DFT results

According to GGA-PBE, trigonal FeCrCN (P3m1, trigonal) (2 + 2 superlattice) has an energy of formation of 0.1 eV/atom.
At the WC level, monoclinic CaSrN (P2/m, monoclinic) (1 + 1 superlattice) (remark: doubtful: it includes the strain energy of another functional's geometry) shows an energy of formation of -0.8 eV/atom.
At the GGA-PBE level, tetragonal Cu$_2$AgPt (P4/mmm, tetragonal) (remark: doubtful: it includes the strain energy of another functional's geometry) shows an energy of formation of 0.0 eV/atom.
At the GGA-PBE level, rhombohedral ordered AlAs$_{0.5}$Sb$_{0.5}$ (R3m, rhombohedral) shows an energy of formation of -0.3 eV/atom.